Simulation summary

According to RPBE, diffusion of the Sc self-interstitial along the Σ5 (210)[001] symmetric tilt grain boundary in L12 Al3Sc (remark: not checked against measurements; the defect's lowest form includes an antisite, and might come apart) has a segregation energy from the same defect in bulk Al3Sc (negative if bound) of -3.30 eV.
According to RPBE, diffusion of the Al self-interstitial along the coincidence interface of Al3Sc(111) with Si-terminated 3C-SiC(111) (matched at 4:13 surface cells, rotated by 13.9°, SiC strained by 4.1% and 4.1%) (remark: the same calculation in r2SCAN missed its lab check; an idealized interface; metastable, as the host can rebuild around the defect) has a segregation energy from the same defect in bulk Al3Sc (negative if bound) of -1.01 eV.